First-principles data

WMoSe2S2 [P-6m2], 2 + 2 superlattice
functional: LDA
average electron effective mass: 0.48 mₑ